## PbMnO₃ [P4mm]
r2SCANh results
energy of formation: -1.6 eV/atom